First-principles data

With DFT (PBEsol), we obtain for AsB5N2P2 in R3m, no. 160 an energy of formation of -0.15 eV/atom.